Formula; Space group; Method; Polycrystalline shear modulus in the Voigt-Reuss-Hill approximation [GPa]; Aggregate Young's modulus Y (VRH) [GPa]; Poisson's ratio (Voigt–Reuss–Hill average); Polycrystalline longitudinal elastic wave velocity v_l [km/s]; Polycrystalline shear wave velocity [km/s]; Debye temperature derived from elastic moduli [K]
orthorhombic ordered Sr₃Sn₀.₅Ge₀.₅O; Imm2, orthorhombic; MACE-MPA-0 (machine-learned potential); 31.92; 78.18; 0.225; 4.388; 2.614; 288.5
orthorhombic Ta₃Al₅; Pmmm, orthorhombic; PET-MAD-S 1.6 (machine-learned potential); 87.60; 216.6; 0.236; 5.376; 3.159; 413.5